{"formula": "bare Cu(100)", "case": "surface Cu atom (bonded to 8 Cu, and to 2 C and Co of the adsorbate; 0.1 Å above the adsorbate-free surface's top heavy atom) beside the adsorbed product of the step CoCp(CO)2 → Co(C5H5)(CO)* + CO*, coverage 0.99 per nm²", "xc": "r2SCAN+rVV10", "remark": "the product may have lower forms", "Cu-Cu bond length (min) [Å]": 2.50, "longest Cu–Cu bond [Å]": 2.61, "shortest surface–adsorbate Cu–C distance [Å]": 2.31, "distance from Cu to its farthest bonded C neighbour in the adsorbate [Å]": 2.45, "surface–adsorbate Cu–Co bond length [Å]": 2.49}